Simulation summary

[r2SCAN] orthorhombic LaCo3B (Imma): local magnetic moment on La = -0.15 Bohr magnetons, local magnetic moment on B = -0.06 Bohr magnetons
[r2SCAN + SOC] RbKSnO3 (C2/c): spin splitting of the valence band = 0.00 meV, valence-band spin-splitting coefficient α = 0.00 eV Å, SOC-induced conduction-band spin splitting = 0.00 meV, spin-splitting parameter α of the conduction band = 0.00 eV Å
[r2SCAN+U shifted to the HSE06 gap] rhombohedral Na2FeTeO6 (R3): calculated E_onset − Eg = 0.12 eV, direct-transition absorption onset at α = 10 × 10⁴ cm⁻¹ = 1.71 eV, maximum theoretical PV efficiency for a 0.5-micrometer-thick absorber (direct absorption only) = 20.0 %
[r2SCAN] CaTiGeO5 (C2/c): electron DOS effective mass = 1.3 m₀, effective conduction band density of states (300 K) = 3.7e+19 cm^-3, E_CB2 − E_CB1 = 0.22 eV, hole mass = 3.0 m₀, DOS effective mass m*_DOS (holes) = 6.3 m₀, effective density of states in the valence band at 300 K = 3.9e+20 cm^-3
[r2SCAN] monoclinic Y8Ag2Zn (C2/m): calculated Eg = 0.0 eV
[r2SCAN+rVV10] monoclinic C6H10N4O6 (C2/c): energy offset between the first and second valence bands = 0.00 eV
[r2SCAN+rVV10] monoclinic Hg2TcO2F4 (C2/m): magnitude of ms(Tc) with SOC = 0.52 Bohr magnetons
[r2SCAN+U] monoclinic NaYCoWO6 (P21): elastic stiffness constant C44 = 70.5 GPa, elastic stiffness constant C55 = 66.3 GPa, elastic stiffness constant C66 = 65.8 GPa, elastic stiffness constant C15 = 5.0 GPa, elastic stiffness constant C25 = -2.2 GPa, elastic stiffness constant C35 = 10.6 GPa
[r2SCAN] monoclinic V2Ni6Pd (C2/m): perceptual lightness L* = 88, a* = 0.00, color parameter b* = 0.00, colour coordinate C* (CIELAB) = 0.00
[r2SCAN + SOC] tetragonal CoPt2Zn (P4/mmm): magnetic anisotropy energy density = -0.44 MJ/m³, MCA energy = -0.15 meV per magnetic atom, μ₀M_spin = 0.53 T
[r2SCAN] Ni7Pt5 (Pmmm): formation energy = -0.1 eV/atom
[r2SCAN+rVV10 shifted to the HSE06 gap] C22H24CdCl2N8O2S2 (P-1): refractive index at 589 nm in a direction 3° from the a axis = 1.61, principal refractive index at 589 nm (36° from b) = 1.95, refractive index (589 nm, 42° from c) = 2.09
[r2SCAN] tetragonal HfCuSiAs (P4/nmm): electric field gradient Vzz at Hf = 4.25 ×10²¹ V/m², quadrupole asymmetry parameter for hafnium = 0.00, unsigned quadrupole coupling constant (QCC) of Hf = 346 MHz, highest-frequency Hf NQR line = 74.1 MHz, electric field gradient Vzz at Cu = 1.70 ×10²¹ V/m², quadrupole asymmetry parameter for copper = 0.00
[HSE06] monoclinic Cd2P6O17 (P21/c): calculated direct band gap = 6.63 eV, calculated band gap with SOC = 6.44 eV
[r2SCAN+U] rhombohedral Zn5Co19O32 (R3m): distance to the convex hull = 0.0 meV/atom, crystal density = 6.18 g/cm³
[r2SCAN] tetragonal Ta2Nb5Mo (I4/mmm): real part of the dielectric function at 633 nm = -1.8, absorptive part ε2 of the complex permittivity for 633 nm light = 20